crystal & space group & case & method & result \\
\hline
YScIrCu & F-43m & 193Ir Mössbauer spectrum & r2SCAN & isomer shift against Ir metal (Ir) 2.12 mm/s; quadrupole splitting (Ir) 0.00 mm/s \\
Sc4Ir2Ga & R-3m & - & r2SCAN & plasma frequency 2.97 eV; rms Fermi velocity 3.60 ×10⁵ m/s; resistivity times mean free path 20.6 ×10⁻¹⁶ Ω m²; lowest plasma frequency 2.86 eV; highest plasma frequency 3.18 eV; resistivity times mean free path along best axis 17.8 ×10⁻¹⁶ Ω m² \\